DFT results

Crystal; Space group; System; Method; Result
Al6NiCoRu4; Cmmm; neutral aluminum vacancy (8-fold site), 36-atom supercell; DFT-PBEsol; "net magnetic moment of the simulation cell (spin only) 2.613 Bohr magnetons; max. atomic spin moment ms 0.794 Bohr magnetons"
In2GaAlO6; Cm; -; DFT-PBEsol; "mean Ga–neighbor distance (4 nearest neighbors) 1.940 angstrom; mean In–neighbor distance (4 nearest neighbors) 2.104 angstrom"